TiHfSiGe (space group Pmmm), on the lattice of TiNbSiGe | r2SCAN+rVV10 | density of states N(E) averaged over approximately E_F ± 0.2 eV: 0.484 states/eV per atom
VTaC2 (space group R-3m, #166), (10-10) in-plane biaxial strain of +3% | PW91 | density of states N(E) averaged over approximately E_F ± 0.2 eV: 0.454 states/eV per atom | average electron speed at the Fermi level: 4.423 10⁵ m/s
NiCuAl2 (space group P4mm) | WC | density of states N(E) averaged over approximately E_F ± 0.2 eV: 0.311 states/eV per atom | average electron speed at the Fermi level: 6.778 10⁵ m/s
BaCaRu2O6 (space group I-42m, #121) | DFT-LDA | density of states N(E) averaged over approximately E_F ± 0.2 eV: 0.801 states/eV per atom
Re3Ga (space group Cmcm, #63) | DFT-LDA | density of states N(E) averaged over approximately E_F ± 0.2 eV: 0.531 states/eV per atom
Fe5Co4Pt (space group P4/mmm, #123) | DFT-LDA | density of states N(E) averaged over approximately E_F ± 0.2 eV: 0.877 states/eV per atom | degree of spin polarisation around E_F: -56.72 % | max. atomic spin moment m_s: 2.689 μB
PbSnTe2 (space group Pmma, #51), (001) in-plane biaxial strain of -1% | DFT (PBEsol) (remark: doubtful) | density of states N(E) averaged over approximately E_F ± 0.2 eV: 0.123 states/eV per atom
PtAgSnSb (space group Pmn21, #31), using the CoAgSnSb cell parameters | DFT (PBE) | density of states N(E) averaged over approximately E_F ± 0.2 eV: 0.449 states/eV per atom
SnSi4CGe4 (space group R3m, #160), at p = 1 GPa | DFT (PBEsol) | density of states N(E) averaged over approximately E_F ± 0.2 eV: 0.133 states/eV per atom
Hf3V2N5 (space group R-3m, #166), (0001) in-plane biaxial strain of +2% | DFT-LDA | density of states N(E) averaged over approximately E_F ± 0.2 eV: 0.525 states/eV per atom
V2InC (space group P63/mmc, #194) | PW91 | density of states N(E) averaged over approximately E_F ± 0.2 eV: 0.683 states/eV per atom
HgSnSe3 (space group P3m1), +2.4% uniaxial strain along [11-20] | r2SCAN+D3(BJ) | density of states N(E) averaged over approximately E_F ± 0.2 eV: 0.447 states/eV per atom